compound	space group	case	theory	remark	result
alpha-quartz SiO2	-	C–Ga defect pair (CO–GaSi), charge -1, spin 1, about C1 symmetry, nucleus: O with 1 Si at 1.57 Å and 1 Ga at 1.82 Å, 2.97 Å from the atom with the most spin	r2SCAN on HSE06 geometries	in a test radical the isotropic part was over 25% off the all-electron value	¹⁷O Fermi contact term -11.9 MHz; b(¹⁷O) in A∥ = a + 2b -1.70 MHz
monoclinic HfO2	P21/c, No. 14	Cr on the Hf site (CrHf), charge -1, spin 3/2, about C1 symmetry, nucleus: O with 3 Hf at 2.07 to 2.12 Å, 2.75 Å from the atom with the most spin	HSE06	-	¹⁷O Fermi contact term -3.17 MHz; b(¹⁷O) in A∥ = a + 2b -1.09 MHz; ¹⁷O quadrupolar coupling constant C_Q 2.11 MHz; EFG asymmetry parameter η 0.35; spin-up minus spin-down electron count in the atom's Voronoi cell 0.015 electrons; local s-channel spin population (PAW-sphere projection) 0.001 electrons